Calculated properties

compound & space group & case & theory & zero-phonon line for hole capture in charge state 0 [eV] & lattice reorganization energy λ (h⁺ capture, initial q = 0) [eV] & mean phonon energy of the q → q + 1 hole-capture transition with q = 0 [meV] & lower bound on the electron–phonon coupling strength (Huang–Rhys S) for hole capture at defect charge 0 & classical activation energy for non-radiative capture of a hole by the defect with charge 0 [eV] & emission peak energy for radiative hole capture in charge state 0 [eV] \\
\hline
Ga$_{3}$AlN$_{4}$ & Cm, #8 & N antisite on the Ga site, crystallographic site 2a located at 0, 0, 0 & r2SCAN with HSE06 band edges & 1.93 & 0.68 & 57 & 11.8 & 0.57 & 1.25 \\